Simulation summary

When Si2H6 on I-precovered Mo(321) (5.4 I/nm²) (1.11 nm² surface supercell) is calculated with rev-vdW-DF2 (remark: the layer rearranges into a higher form than its reference, and a lower one may exist; an adsorbed state may be short-lived; it may split as it lands), the shortest Si-Mo distance (adsorbate Si, surface Mo) is 2.54 Å, the shortest H-Mo distance (adsorbate H, surface Mo) is 1.83 Å, the largest Si-H bond length inside the adsorbate is 1.74 Å and the adsorbate Si–Si bond length is 2.40 Å.